Simulation summary

According to r2SCAN meta-GGA, OsSeS (Pmn21) (remark: without LO-TO splitting) has a top zone-centre optical mode of 431 cm^-1.
At the r2SCAN meta-GGA level, Ac2ZnO4 (P4/nmm, No. 129) shows a formation energy from the elements of -3.02 eV atom⁻¹.
According to r2SCAN+rVV10, averaged at 300 K, AgCuS (Cmcm) has an average effective mass of holes of 0.519 m_e.
According to r2SCAN+rVV10, Cu2FeGaTe4 (P-4m2, No. 115) has a maximum local magnetic moment of 3.27 μB, a magnetisation μ_0M of 0.00 T and an energetic preference for ferromagnetism over the lowest-lying alternative ordering of -320.7 meV per magnetic atom.